Simulation summary

compound & symmetry & system & experiment & method & remark & result \\
\hline
PtGa2SiS6 & P-1 & - & - & r2SCAN+rVV10 & - & calculated minimum direct band gap 1.13 eV \\
La2 Ru1 Si3 Zn2 & Amm2 & - & - & r2SCAN+rVV10 & - & volume 19.6 Å3/atom \\
B2 La1 Ni8 Sr1 & P6/mmm & - & - & r2SCAN meta-GGA & - & density ρ 7.76 g/cc; decomposition energy (negative if stable) 1 meV/atom; cohesion energy 4.91 eV per atom; electronic density of states at the Fermi level N(EF) 0.31 per eV per atom \\
Au1 Ge1 P1 & R3m & - & - & r2SCAN+rVV10 & - & density ρ 7.76 g/cc; decomposition energy (negative if stable) 73 meV/atom; cohesion energy 3.90 eV per atom \\
Pt1 Te4 Ti2 & Cm & - & - & r2SCAN+rVV10 & the magnetic order is undecided & largest atom-resolved magnetic moment 0.50 μ_B; magnetization 0.01 T; absolute spin polarisation at the Fermi level 6 %; energy gain of the FM state over the most stable alternative spin configuration 3 meV per magnetic atom \\
NaLuGe & P63/mmc & - & - & r2SCAN meta-GGA & - & volume 21.8 Å3/atom \\
Co2 Li2 Ni1 Rh3 & P-6m2 & - & - & DFT (PBEsol) & - & calculated bandgap 0.00 eV \\
Ag1 Bi3 Ca1 Rh1 Ti1 & Pmm2 & - & - & r2SCAN meta-GGA & - & density ρ 9.04 g/cc; decomposition energy (negative if stable) 66 meV/atom; cohesion energy 3.60 eV per atom; electronic density of states at the Fermi level N(EF) 0.33 per eV per atom \\
Al2 Au1 S5 Ti1 & C2/m & - & - & r2SCAN+rVV10 & the magnetic order is undecided & largest atom-resolved magnetic moment 0.73 μ_B; magnetization 0.06 T; absolute spin polarisation at the Fermi level 100 %; energy gain of the FM state over the most stable alternative spin configuration 1 meV per magnetic atom \\
O4 Ti1 Tl4 & I-4 & - & - & r2SCAN meta-GGA & - & calculated minimum direct band gap 1.82 eV \\
Co1 Cr2 Ga2 & I4/mmm & - & - & BEEF-vdW & - & calculated bandgap 0.00 eV \\
Sb3Te7 & C2 & - & - & r2SCAN+rVV10 & - & volume 32.9 Å3/atom \\
Lu2 O3 & R-3c & spin-unpolarized & Lu2 O3 (cubic, Ia-3): density = 9.41 g/cm³ (298 K) & r2SCAN+U & - & density ρ 9.72 g/cc \\
Ba2CrRuO6 & P-3m1 & - & - & r2SCANh & - & electronic band gap (r2SCANh hybrid meta-GGA) 1.71 eV; minimum direct gap minus fundamental gap from r2SCANh 0.02 eV \\
Ga1 N3 Y2 & Pnma & - & - & r2SCAN meta-GGA & - & heat of formation -1.38 eV per atom \\
As1 Ga1 Th2 & I4_1/amd & - & - & HSE06 hybrid DFT & - & calculated bandgap 0.00 eV \\
Bi1 O5 Ru2 & Pnn2 & - & - & r2SCAN+rVV10 & - & largest atom-resolved magnetic moment 0.78 μ_B; magnetization 0.00 T; energy gain of the FM state over the most stable alternative spin configuration -32 meV per magnetic atom \\
Co1 Cr1 P3 Pd1 Sr1 & P2_1/m & - & - & r2SCAN meta-GGA & - & volume 16.5 Å3/atom \\
B3 Ti7 & C2/m & - & - & r2SCAN meta-GGA & - & volume 13.3 Å3/atom \\
In2 O1 & P-3m1 & - & In2 O1 (phase not stated): density = 6.99 g/cm³ & r2SCAN+U & - & density ρ 6.61 g/cc; electronic density of states at the Fermi level N(EF) 0.203 per eV per atom \\
GaSn4Sb & P63mc & - & - & r2SCAN+rVV10 & - & magnetic moment per atom 0.00 μB/atom \\
RbBaLuIrO6 & F-43m & - & - & r2SCAN meta-GGA & - & volume 14.1 Å3/atom \\
F15 H3 K3 N1 O1 Ti2 & P1 & - & - & HSE06 hybrid DFT & - & calculated minimum direct band gap 3.84 eV \\
Ba3 La4 O24 Sr1 V8 & P4/mmm & - & - & r2SCAN meta-GGA & - & calculated bandgap 0.38 eV \\
Ni2C & P-3m1 & - & - & r2SCAN meta-GGA & - & heat of formation 0.04 eV per atom \\
Cr3GaC & Cmcm & (011) surface & - & r2SCAN meta-GGA & - & specific surface energy 2.05 J/m2 \\
Fe2 Ni1 & I4/mmm & - & - & r2SCAN meta-GGA & - & volume 11.6 Å3/atom \\
Ge2 Se3 & C2 & - & - & r2SCAN+rVV10 & - & magnetic moment per atom 0.00 μB/atom \\
Cd7 Co1 Cr22 S40 & Cm & (001) surface & - & r2SCAN meta-GGA & - & specific surface energy 0.74 J/m2 \\
Co2 In1 Ni3 & P-3m1 & - & - & r2SCAN meta-GGA & the magnetic order is undecided & magnetic moment per atom 0.82 μB/atom \\
RhNbO4 & P-421m & - & - & HSEsol & - & volume 10.8 Å3/atom \\
Sc6Ge & Pbcm & - & - & r2SCAN meta-GGA & - & heat of formation -0.25 eV per atom \\